Simulation summary

According to HSE06, YAgMo₂O₈ [No. 164] has a computed smallest direct gap of 5.074 eV. According to HSE06, Ga₂TiO₅ [No. 63] has a computed smallest direct gap of 4.683 eV and a median energy of the optical transitions of 9.073 eV.